{"compound": "HfWN₂", "space_group": "P6̄", "method": "r²SCAN", "average volume per atom [Å³/atom]": 11.5}
{"compound": "Cd3Sb2", "space_group": "Pn-3m", "method": "PET-OMat-S (machine-learned potential)", "average volume per atom [Å³/atom]": 32.3}